DFT results

crystal & symmetry & system & functional & calculated band gap E$_g$ [eV] \\
\hline
B$_4$Ti$_3$V & Cm & uniaxial strain ∥ [100]: +0.75% & DFT (PBEsol) & 0.00 \\
SnAu2H8 & P-1 & +1.6% uniaxial strain along [100] & rev-vdW-DF2 & 0.00 \\